DFT results

Ba3N2(CN2)2 (space group C2/m); r2SCANh; theoretical direct gap Eg^dir 1.76 eV; crystallographic density Dx 3.96 g/cm^3
NaMnAs (space group Pnma); r2SCAN+rVV10; theoretical direct gap Eg^dir 1.57 eV
NbBr2Cl2 (space group #71); HSE06 hybrid DFT; theoretical direct gap Eg^dir 2.05 eV
SrFe3O5 (space group #63); r2SCAN+U; theoretical direct gap Eg^dir 1.66 eV
SrCrO2 (space group #123); HSE06 hybrid DFT; theoretical direct gap Eg^dir 2.52 eV
CsAg2Bi (space group #141); HSE06 hybrid DFT; theoretical direct gap Eg^dir 0.24 eV
MgCd4TeSe4 (space group #119); HSE06 hybrid DFT; theoretical direct gap Eg^dir 1.55 eV
Gd3O4Br (space group #123); r2SCAN+rVV10; theoretical direct gap Eg^dir 2.35 eV
NaTeF5 (space group #62); r2SCAN meta-GGA; theoretical direct gap Eg^dir 5.96 eV
Cs2PbCuCl6 (space group #139); HSE06 hybrid DFT; theoretical direct gap Eg^dir 0.67 eV
HfI3 (space group #189); HSE06 hybrid DFT; theoretical direct gap Eg^dir 1.07 eV; crystallographic density Dx 5.06 g/cm^3; formation energy ΔEcp relative to the most competing phases -47 meV/atom
FeSbO4 (space group P21/c); HSE06 hybrid DFT; theoretical direct gap Eg^dir 3.52 eV